{"compound": "C₆H₁₆O₄SSn", "space_group": "P-1, no. 2", "system": "conduction-band electrons", "method": "HSE06 + SOC", "thermoelectric power (TEP) at 900 K with doping of 1e+18 per cubic centimetre [μV/K]": -615, "thermoelectric power (TEP) at 900 K with doping of 1e+19 per cubic centimetre [μV/K]": -417, "thermoelectric power (TEP) at 900 K with doping of 1e+20 per cubic centimetre [μV/K]": -224, "thermoelectric power (TEP) at 900 K with doping of 1e+21 per cubic centimetre [μV/K]": -51}
{"compound": "Sc2Rh5GeB2", "space_group": "P4/mbm", "system": "holes", "method": "r2SCAN + SOC", "remark": "The undoped crystal's own electrons and holes change the coefficient by 10 μV/K or more up to 10²¹ per cm³ at 300 K, up to 10²¹ at 600 K and up to 10²¹ at 900 K, and the second set's often at heavier doping and lower temperature too. Those values, of which some even have their sign reversed, hang on the overlap, and on giving electrons and holes the same relaxation time. r2SCAN can close a real gap. HSE06 gives these bands no gap", "thermoelectric power (TEP) at 900 K with doping of 1e+18 per cubic centimetre [μV/K]": -34, "thermoelectric power (TEP) at 900 K with doping of 1e+19 per cubic centimetre [μV/K]": -34, "thermoelectric power (TEP) at 900 K with doping of 1e+20 per cubic centimetre [μV/K]": -34, "thermoelectric power (TEP) at 900 K with doping of 1e+21 per cubic centimetre [μV/K]": -33}
{"compound": "CH₃NH₃AsO₂·H₂O", "space_group": "P2₁, no. 4", "system": "conduction-band electrons", "method": "HSE06 + SOC", "thermoelectric power (TEP) at 900 K with doping of 1e+18 per cubic centimetre [μV/K]": -759, "thermoelectric power (TEP) at 900 K with doping of 1e+19 per cubic centimetre [μV/K]": -560, "thermoelectric power (TEP) at 900 K with doping of 1e+20 per cubic centimetre [μV/K]": -363, "thermoelectric power (TEP) at 900 K with doping of 1e+21 per cubic centimetre [μV/K]": -172}
{"compound": "Y2(CN2)3", "space_group": "R-3c", "system": "electrons", "method": "r2SCAN + SOC", "thermoelectric power (TEP) at 900 K with doping of 1e+18 per cubic centimetre [μV/K]": -800, "thermoelectric power (TEP) at 900 K with doping of 1e+19 per cubic centimetre [μV/K]": -601, "thermoelectric power (TEP) at 900 K with doping of 1e+20 per cubic centimetre [μV/K]": -403, "thermoelectric power (TEP) at 900 K with doping of 1e+21 per cubic centimetre [μV/K]": -207}